First-principles data

PBE+D3(BJ) predicts that a (101)-oriented BaCu₂As₂ surface (I4/mmm) (3.9 Å slab) has a density of states within about 0.2 eV of the Fermi energy of 0.339 states/eV per atom.